Simulation summary

crystal & theory & remark & result \\
\hline
orthorhombic LaInO$_3$(110) on layered LiNbO$_2$(0001) & r2SCAN+rVV10 with HSE06 band edges & - & valence band offset ΔE$_v$ (positive if lower in LiNbO$_2$) -2.53 eV; conduction band offset ΔE$_c$ (positive if lower in LiNbO$_2$) -0.54 eV \\
TaPd$_2$ on an AlAs(001) substrate & r2SCAN with HSE06 band edges & this method failed its lab check & Φ$_{Bn}$ 0.77 eV; Φ$_{Bp}$ 1.22 eV \\
TaMoN on c-BN(001) & r2SCAN & - & interface energy E$_{int}$ 3.03 J/m² \\
Fm-3m LaTe(100) on F-43m YNiBi(100) & r2SCAN+rVV10 & this method failed a lab check: work of separation & work of separation (WoS) 1.78 J/m² \\